Simulation summary

## Mn4V3Si (space group Pmmm)
PBEsol+DMFT results
calculated bandgap: 0.0 eV